First-principles data

PBEsol predicts that tetragonal LiMgBN<sub>2</sub>(100) [I-4m2] (film 7.6 angstroms in thickness) has an ionization potential of 4.83 eV. PBEsol predicts that gold replacing mercury (next to 4 Te) in orthorhombic CdHg<sub>2</sub>STe<sub>2</sub> [Imm2] (1 in every 10 substituted) has a substitution energy of 0.70 eV.